Simulation summary

r2SCAN+rVV10 run on (N2O)(SO2F2)2 (P1), (-111) facet finished: surface energy per unit area = 0.1 J/m²
r2SCAN run on Mn3B (Cmcm), (112) facet finished: surface energy per unit area = 2.3 J/m²
r2SCAN run on Rb2Mg2W3O12 (P213), (111) surface finished: surface energy per unit area = 0.6 J/m²
PBEsol run on Ti4Ge3 (I-43d), (100) surface finished: surface energy per unit area = 2.0 J/m²
r2SCAN run on CaLaGaHfO6 (Pc), (001) facet finished: surface energy per unit area = 1.4 J/m²
r2SCAN run on Sr7O(AsO4)4 (R-3m), (02-21) facet (remark: may be polar) finished: surface energy per unit area = 0.7 J/m²
r2SCAN run on NaLiBa3Ca5B6N12 (Cm), (110) surface (remark: may be polar) finished: surface energy per unit area = 1.1 J/m²
r2SCAN run on Sc2TiAl6 (I41/amd), (107) surface finished: surface energy per unit area = 1.5 J/m²
r2SCAN run on LiScHf4Zr15O39 (P1), (010) surface (remark: may be polar) finished: surface energy per unit area = 1.3 J/m²
r2SCAN run on SrO2·8H2O (P2/c), (111) facet finished: surface energy per unit area = 0.4 J/m²
r2SCAN+rVV10 run on rhenium selenide sulfide (F-43m), (100) facet finished: surface energy per unit area = 0.9 J/m²
r2SCAN run on Ti2Si (Immm), (130) facet finished: surface energy per unit area = 1.9 J/m²
r2SCAN run on LuNi3B2 (Cmmm), (111) facet, no spin finished: surface energy per unit area = 2.1 J/m²
r2SCAN run on TaNb2B6 (P6/mmm), (11-21) facet finished: surface energy per unit area = 1.8 J/m²
r2SCAN run on B37N35 (Cm), (110) surface (remark: may be polar) finished: surface energy per unit area = 4.2 J/m²
r2SCAN run on Ag5CdBeAl5Te12 (C2), (20-1) surface finished: surface energy per unit area = 0.3 J/m²
r2SCAN run on SrLaSiO3N (Pnma), (001) surface finished: surface energy per unit area = 1.1 J/m²
r2SCAN run on molybdenum monoboride (Pnma), (102) facet finished: surface energy per unit area = 2.7 J/m²
r2SCAN run on ScPt5Si (P4/mmm), (111) facet finished: surface energy per unit area = 2.1 J/m²
r2SCAN run on Ag13Zn2 (P-1), (1-10) facet finished: surface energy per unit area = 1.0 J/m²
r2SCAN run on Hf3Cu2Ag (Fd-3m), (111) facet finished: surface energy per unit area = 1.7 J/m²
r2SCAN run on ScNb2AlB4 (P63/mmc), (0001) facet finished: surface energy per unit area = 2.5 J/m²
r2SCAN run on Rh3In5GaTe (Fmm2), (011) facet finished: surface energy per unit area = 0.9 J/m²
r2SCAN run on VP2O7 (Fdd2), (010) facet finished: surface energy per unit area = 0.8 J/m²
r2SCAN run on LaNi2Ru3 (P6/mmm), (11-21) facet finished: surface energy per unit area = 1.9 J/m²
r2SCAN run on cubic pyrochlore silver metaantimonate, (111) facet (remark: may be polar) finished: surface energy per unit area = 1.2 J/m²
r2SCAN run on Y3NiAl3TiO12 (Ia-3), (100) surface (remark: may be polar) finished: surface energy per unit area = 1.7 J/m²
PBEsol run on HfMo7N12 (Cm), (130) surface finished: surface energy per unit area = 2.1 J/m²
r2SCAN run on Cs3SnTe3 (C2/c), (100) facet finished: surface energy per unit area = 0.2 J/m²
r2SCAN run on K2NiF4-type dicalcium germanate, (110) facet finished: surface energy per unit area = 1.1 J/m²
r2SCAN run on ZrGa2 (P63/mmc), (11-23) facet (remark: perhaps lowered by a distortion) finished: surface energy per unit area = 1.4 J/m²
r2SCAN run on Cs2CaSiO4 (I-4), (100) facet finished: surface energy per unit area = 0.7 J/m²